Simulation summary

| compound | symmetry | system | theory | remark | result |
|---|---|---|---|---|---|
| theta-aluminium oxide | C2/m, monoclinic | N$_{O}$-V$_{Al}$ complex, charge -3, spin 1/2, on the Al site with 4 O at a mean 1.77 Å and the O site with 3 Al at a mean 1.83 Å, about Cs symmetry, nucleus: Al with 4 O at 1.76 to 1.83 Å, 2.47 Å from the atom with the most spin, mean of 2 alike | PBEsol on HSE06 geometries | - | ²⁷Al nuclear quadrupole coupling constant (NQCC) -9.26 MHz; integrated spin magnetization in the atom's Voronoi volume -0.004 electrons |
| wurtzite AlN | P63mc | Mg on Al's site next to Mg on Al's site, charge +1, spin 3/2, about C1 symmetry, nucleus: Al with 4 N at 1.86 to 1.91 Å, 3.74 Å from the atom with the most spin | PBEsol on HSE06 geometries | not a gapped ground state in this method | ²⁷Al nuclear quadrupole coupling constant (NQCC) 3.63 MHz; integrated spin magnetization in the atom's Voronoi volume 0.002 electrons |
| wurtzite gallium mononitride | - | Al$_{Ga}$-Ca$_{Ga}$ complex, charge +1, spin 1, about C1 symmetry, nucleus: Al with 4 N at 1.85 to 1.91 Å, part of the defect, 4.0 Å from the atom with the most spin | PBEsol on HSE06 geometries | - | ²⁷Al nuclear quadrupole coupling constant (NQCC) 3.18 MHz; integrated spin magnetization in the atom's Voronoi volume 0.001 electrons |
| alpha-quartz germanium oxide | P3$_1$21, trigonal | Al$_{Ge}$-Al$_{Ge}$ complex, charge -1, spin 1/2, about C1 symmetry, nucleus: Al with 4 O at 1.72 to 1.83 Å, part of the defect, 1.83 Å from the atom with the most spin, mean of 2 alike | r2SCAN on HSE06 geometries | - | ²⁷Al nuclear quadrupole coupling constant (NQCC) 9.12 MHz; integrated spin magnetization in the atom's Voronoi volume -0.008 electrons |
| bixbyite indium sesquioxide | Ia$\bar{3}$, cubic | Al$_{In}$-Zn$_{In}$ complex, charge 0, spin 1/2, on the In site with 6 O at a mean 2.18 Å and the In site with 6 O at a mean 2.19 Å, about C1 symmetry, nucleus: Al with 6 O at 1.91 to 2.02 Å, part of the defect, 1.99 Å from the atom with the most spin | HSE06 | a lower, rearranged state exists | ²⁷Al nuclear quadrupole coupling constant (NQCC) 4.47 MHz; η$_Q$ 0.84; integrated spin magnetization in the atom's Voronoi volume -0.009 electrons; local s-channel spin population (PAW-sphere projection) -0.002 electrons; p-orbital spin population in the atom's PAW sphere -0.004 electrons; atomic d spin population ρ$_d$ (PAW sphere) -0.002 electrons |